We ran r²SCAN+rVV10 on the reaction Si-O + H2S → Si-SH + H-O of one molecule with one Si-O bond in B/P co-doped amorphous silica (3 B and 2 P per 14 Si, Si28B6P4O75 supercell) (at one 1.66 Å bond picked for a low transition state, with the attacked Si bonded to 4 O, and the leaving O to 1 P and 1 Si at an angle of 123° to the bond, before the molecule comes) (remark: the glass is a bond-switching model) and found that its QTAIM charge of the attacked Si center is 3.26 e and its Bader effective charge of the departing O atom is -1.59 e.